Calculated properties

Calculations on Ni substituting for Si at the coincidence interface of Pnma NiSi(010) with two sheets of graphene (substituting for Si 1.6 Å from the interface plane, one antisite atom per 1.13 nm², matched at 4:21 surface cells, rotated by 12.6°, graphene strained by 2.4% and 1%) with r2SCAN+rVV10 (remark: not checked against measurements; an idealized interface, with no sites tried inside the graphene) yield a segregation energy from a substitutional site in bulk NiSi (negative if bound) of -1.05 eV.

Calculations on an isolated slab with 12 metal-atom layers built from bulk ferroelectric Pca21 HfO<sub>2</sub> in the (101) orientation (polar along c, each face carrying 3 H<sub>2</sub>O per 36 Å² cell, with 1 H⁺ fewer on the positive face and 1 more on the negative face) with LDA on r2SCAN+rVV10 geometries (remark: not checked against measurements; some molecules are loosely bound and turn easily; sensitive to the arrangement of H) yield a vacuum level at the polarization's positive face minus that at its negative face of 0.98 eV.